According to PBEsol on HSE06 geometries, W on Hf's site next to a vacancy of O in monoclinic HfO2 in P21/c (charge +2, spin 1, on the O site with 3 Hf at a mean 2.08 Å, about C1 symmetry, nucleus: Hf with 7 O at 2.04 to 2.23 Å, 3.37 Å from the atom with the most spin) (remark: hardly checked against measurements for such a metal; the isotropic part lacks core polarization) has an isotropic ¹⁷⁷Hf hyperfine coupling a of 16.9 MHz and an axial ¹⁷⁷Hf hyperfine coupling b (A∥ = a + 2b) of 0.55 MHz.
According to DD-PBE0 on HSE06 geometries, Hf on Si's site next to Hf on Si's site in α-quartz SiO2 in P3221 (charge -1, spin 1/2, about C1 symmetry, nucleus: Hf with 4 O at 1.95 to 1.98 Å, part of the defect and with the most spin) (remark: hardly checked against measurements for such a metal; the orbital term is left out, and may be large; the isotropic part lacks core polarization) has an isotropic ¹⁷⁷Hf hyperfine coupling a of 362 MHz and an axial ¹⁷⁷Hf hyperfine coupling b (A∥ = a + 2b) of 11.8 MHz.
At the HSE06 hybrid DFT level, Hf on Ge's site in α-quartz GeO2 in P3121 (charge +1, spin 1/2, about C1 symmetry, nucleus: Hf with 4 O at 1.90 to 2.11 Å, part of the defect, 2.11 Å from the atom with the most spin) (remark: the isotropic part lacks core polarization) shows an isotropic ¹⁷⁷Hf hyperfine coupling a of -29.1 MHz and an axial ¹⁷⁷Hf hyperfine coupling b (A∥ = a + 2b) of -1.16 MHz.
At the r2SCAN on HSE06 geometries level, a defect pair of carbon substituting for oxygen and carbon substituting for oxygen in ordered Hf0.5Zr0.5O2 in Pc, monoclinic (polar orthorhombic phase, Hf and Zr in alternate (001) planes, charge -1, spin 1/2, on the O site with 2 Hf and 2 Zr at a mean 2.19 Å and the O site with 2 Hf and 2 Zr at a mean 2.19 Å, about C1 symmetry, nucleus: Hf with 6 O at 2.04 to 2.42 Å and 1 C at 2.56 Å, 2.56 Å from the atom with the most spin) (remark: hardly checked against measurements for such a metal; this charge is never the stable one; the orbital term is left out, and may be large; the isotropic part lacks core polarization) shows an isotropic ¹⁷⁷Hf hyperfine coupling a of 44.5 MHz and an axial ¹⁷⁷Hf hyperfine coupling b (A∥ = a + 2b) of 5.67 MHz.
According to r2SCAN on HSE06 geometries, a defect pair of a missing oxygen atom and titanium substituting for hafnium in hafnon (HfSiO4) (charge -1, spin 1/2, about Cs symmetry, nucleus: Hf with 7 O at 2.09 to 2.27 Å, 3.63 Å from the atom with the most spin) (remark: hardly checked against measurements for such a metal; the isotropic part lacks core polarization) has an isotropic ¹⁷⁷Hf hyperfine coupling a of -2.13 MHz and an axial ¹⁷⁷Hf hyperfine coupling b (A∥ = a + 2b) of -0.12 MHz.
At the DD-PBE0 on HSE06 geometries level, a defect pair of lithium substituting for aluminum and hafnium substituting for aluminum in wurtzite AlN (charge 0, spin 1/2, about C1 symmetry, nucleus: Hf with 5 N at 1.97 to 2.81 Å, part of the defect, 4.45 Å from the atom with the most spin) (remark: the isotropic part lacks core polarization) shows an isotropic ¹⁷⁷Hf hyperfine coupling a of -0.41 MHz and an axial ¹⁷⁷Hf hyperfine coupling b (A∥ = a + 2b) of 0.38 MHz.
According to DD-PBE0 on HSE06 geometries, C on Si's site next to Hf on Si's site in beta-Si3N4 in P63/m (charge -3, spin 1/2, about C1 symmetry, nucleus: Hf with 5 N at 2.03 to 2.32 Å, part of the defect, 3.17 Å from the atom with the most spin) (remark: the isotropic part lacks core polarization) has an isotropic ¹⁷⁷Hf hyperfine coupling a of -2.30 MHz and an axial ¹⁷⁷Hf hyperfine coupling b (A∥ = a + 2b) of 6.17 MHz.